Calculated properties

Within HSE06, P_In near the pseudomorphic In$_{0.5}$Ga$_{0.5}$As/InP(001) heterointerface (3.8 Å inside the InP layer from interface no. 1, 4-fold P coordination) (remark: one site in one model; this method missed its lab check) is found to have a transition level above valence band of In0.5Ga0.5As (+2/+1) of 0.43 eV, a transition level below conduction band of In0.5Ga0.5As (+2/+1) of 0.08 eV, a transition level above valence band of InP (+2/+1) of 0.89 eV and a transition level below conduction band of InP (+2/+1) of 0.43 eV.

an In vacancy near the interface of Al2O3 on As-terminated In0.5Ga0.5As(001) (8.4 Å into the In0.5Ga0.5As from interface 2, the lower As-terminated (001) face of In0.5Ga0.5As against Al2O3, at a site bonded to 4 As) was studied in TASK (remark: one site in one model; one charge is only metastable; the defect moves or rebonds away from this site; not converged with the cell's size; the same calculation in HSE06 missed its lab check), where its transition level above valence band of In0.5Ga0.5As (+3/+1) equals -0.22 eV and its transition level above valence band of In0.5Ga0.5As (+2/+1) equals -0.43 eV.

an As vacancy near the pseudomorphic In$_{0.5}$Al$_{0.5}$As/In$_{0.5}$Ga$_{0.5}$As(001) interface (2.2 Å into In$_{0.5}$Al$_{0.5}$As from interface 1, local environment 2 Al + 2 In) was studied in HSE06 (remark: one site in one model; one charge is only metastable; this method missed its lab check), where its transition level above valence band of In0.5Ga0.5As (+1/0) equals 0.83 eV, its transition level below conduction band of In0.5Ga0.5As (+1/0) equals -0.32 eV, its transition level above valence band of In0.5Al0.5As (+1/0) equals 1.05 eV, its transition level below conduction band of In0.5Al0.5As (+1/0) equals 0.28 eV, its transition level above valence band of In0.5Ga0.5As (+1/-1) equals 0.74 eV and its transition level below conduction band of In0.5Ga0.5As (+1/-1) equals -0.23 eV.